DFT results

Crystal	Symmetry	System	Functional	Remark	Result
BaSrAl₂F₁₀	C2	-	sX-LDA	-	calculated bandgap 9.17 eV
LaMn₂	Fd3̄m	-	HSE	not the ground state; doubtful; without LO-TO splitting	highest Γ-point phonon frequency 164 cm^-1
CaLa₂Se₃	P3̄m1	-	SCAN	-	calculated bandgap 0.00 eV
C₁₂H₈O₂S	C2/c	at 1 GPa	HSE06+D3	-	calculated lowest direct bandgap 3.725 eV
Y₃Pd₂Mg₇	R3̄m	-	GGA-PBEsol	-	DOS within ~0.4 eV of E_F 0.881 states/eV per atom
Fe₂Sb₃	R3̄c	-	r2SCAN+rVV10	-	net magnetization 0.85 μ_B/atom
Fe₃PtNi₄	Pmmm	+0.5% strain applied along the [100] axis	EAM (force field)	-	volume per atom 11.3 Å^3/atom
HfZrTi₆Ge₄	Amm2	-	r²SCAN	-	volume per atom 17.1 Å^3/atom